Computed values

* spinel CdAl2O4 (Fd-3m), neutral hydrogen interstitial, 28-atom host supercell: GGA-PBE largest displacement of a host atom 0.432 Å
* B2 MgRh, neutral boron interstitial, 32-atom host supercell: GGA-PBE largest displacement of a host atom 0.545 Å